DFT results

PBEsol predicts that a sheet of In2SbI (remark: doubtful) has an ionization potential of 4.55 eV.

HSE06@PBE predicts that a sheet of PAsO4 in Pnma (1 layer) has an ionization potential of 10.07 eV.